We ran ωB97M-V/C-PCM//B3LYP-D4 on the aqueous oxidation of the Si-H bond of SiF3-H by H2O2 with NH3 (3 further explicit waters, etchant at 1 mol/L, its parts already together, multistep oxidation) (remark: this method missed its lab check; probably too high, as this functional overestimates saddles with a long O-O bond) and found that its activation free energy at 25 °C (largest rise from the reactants or any earlier minimum, on or off the pathway) is 85.6 kJ/mol and its decadic logarithm of the Eyring–Polanyi rate per bond in s⁻¹ at 25 °C with the pre-formed etchant complex at 1 mol dm⁻³ is -2.2.